DFT results

When ZnSe (F-43m) with I on 1.56% of the Se sites (3.4×10²⁰ cm⁻³) (periodic array of neutral dopants, at the undoped r2SCAN lattice, site symmetry -43m) is calculated with r2SCAN (remark: not checked against measurements), the mean nearest-neighbor distance of I is 2.784 Å, the displacement of I from the lattice site is 0.00 Å and the mean nearest-neighbor distance of the replaced atom in the undoped host is 2.454 Å.